{"formula": "monoclinic Cd2SnSe3S", "sg": "Cm", "case": "ordering with Cm symmetry, 67% of pairs unlike", "xc": "PBEsol", "energy difference ΔE with respect to the P1 ordered configuration [meV per atom]": 8.115}
{"formula": "monoclinic MgGaAlS3Se", "sg": "Cc", "xc": "HSE06", "energy difference ΔE with respect to the P1 ordered configuration [meV per atom]": 39.00}